DFT results

Calculations on HfSiTe (P4/nmm) (r2SCAN structure) with GGA-PBEsol (remark: without dispersion, so weakly bound layers or chains may lie too far apart) yield a ballistic-limit conductance per cross-sectional area, current crossing the (001) plane of 0.0680 ×10¹⁵ S/m², a ballistic-limit conductance per cross-sectional area, current crossing the (100) plane of 0.334 ×10¹⁵ S/m², a ballistic-limit conductance per cross-sectional area, current crossing the (110) plane of 0.318 ×10¹⁵ S/m², a ballistic-limit conductance per cross-sectional area, current crossing the (101) plane of 0.317 ×10¹⁵ S/m² and a ballistic-limit conductance per cross-sectional area, current crossing the (111) plane of 0.309 ×10¹⁵ S/m².

With GGA-PBEsol, we obtain for full-Heusler GaNbNi2 (r2SCAN-optimized geometry) (remark: the lattice has imaginary phonons at 295 K in one or more functionals) a ballistic-limit conductance per cross-sectional area, current crossing the (001) plane of 0.571 ×10¹⁵ S/m², a ballistic-limit conductance per cross-sectional area, current crossing the (110) plane of 0.591 ×10¹⁵ S/m² and a ballistic-limit conductance per cross-sectional area, current crossing the (111) plane of 0.613 ×10¹⁵ S/m².